[DFT-r2SCAN] Co50Ta50 glass (remark: a learned potential made the glass): harmonic c_V at 100 K = 0.136 kJ/(kg K), harmonic c_V at 150 K = 0.169 kJ/(kg K), harmonic c_V at 200 K = 0.184 kJ/(kg K), harmonic c_V at 250 K = 0.192 kJ/(kg K), harmonic c_V at room temperature = 0.197 kJ/(kg K), harmonic c_V at 400 K = 0.201 kJ/(kg K)